DFT results

Within v2-sregTM, the (10-10) surface of Mg3PtAl3Ge2 (P-62m) (11.7 Å film) is found to have a D(E) averaged from about 0.2 eV below to about 0.2 eV above EF of 0.223 states/eV per atom.
Within HSE06 hybrid DFT, the (11-20) surface of HfZrAsP (P-6m2) (3.7 Å film) (remark: doubtful: it includes the strain energy of another functional's geometry) is found to have an E_surf of 1.33 J/m².
Within r2SCAN meta-GGA, a neutral copper-on-platinum antisite in Pt2Pd9Cu (P4/mmm) (supercell of 48 atoms) is found to have an average outward relaxation of the first-neighbor shell around the defect of -0.029 Å and a maximum host-atom displacement Δr_max of 0.035 Å.
Within r2SCAN meta-GGA, a neutral helium interstitial in UIrSi (Pnma) (supercell of 24 atoms) is found to have a D(E) averaged from about 0.4 eV below to about 0.4 eV above EF of 0.937 states/eV per atom, an electron spin polarization in an energy window around EF of 36.59 %, a net spin magnetisation per cell of 14.02 μ_B and a largest local magnetic moment (spin contribution) of 1.925 μ_B.
A sheet of VTe2H (R3m) (3 layers) was studied in rVV10, where its average electron effective mass equals 0.69 m_e.
Within TASK, Mg2Pd4Pt2B (I4/mmm) is found to have a D(E) averaged from about 0.4 eV below to about 0.4 eV above EF of 0.405 states/eV per atom.
The (11-20) surface of BaInGe (P3m1) (6.8 Å film) was studied in HSE06 hybrid DFT (remark: doubtful: it includes the strain energy of another functional's geometry), where its E_surf equals 0.61 J/m².
Al substituting for Ge in TiMoSiGe (Pmm2) (1 in 8) was studied in DFT (PBEsol), where its substitutional energy equals 0.28 eV.
Scandium at the zirconium position in Ba3Zr2PbO9 (P-3m1) (1 out of 6) was studied in r2SCAN+rVV10, where its net spin magnetisation per cell equals 1 μ_B and its largest local magnetic moment (spin contribution) equals 0.077 μ_B.
Ca2PtCuAl4 (Pm) was studied in r2SCAN meta-GGA, where its lattice parameter a equals 4.157 Å, its unit-cell edge length b equals 7.162 Å, its lattice parameter c equals 5.647 Å, its ρ_calc equals 4.748 g/cm3, its average nearest-neighbor distance ⟨dNN⟩ equals 2.614 Å and its average distance between Ca and its 15 nearest neighbours equals 3.315 Å.
Within r2SCAN meta-GGA, Co substituting for Al in Ta2AlC MAX phase (P63/mmc) (1 in 8) is found to have a lattice parameter a of 3.074 Å, a lattice parameter c of 13.90 Å, a ⟨dNN⟩ (dopant site, 12-fold coordination) of 2.946 Å and a ΔV/V (per-atom volumes) of -0.427 %.
A neutral Zn vacancy (next to 3 S and 1 Se) in Cd2Zn3S2Se3 (Cm) (30-atom cell) was studied in r2SCAN meta-GGA, where its average outward relaxation of the first-neighbor shell around the defect equals 0.102 Å and its maximum host-atom displacement Δr_max equals 0.186 Å.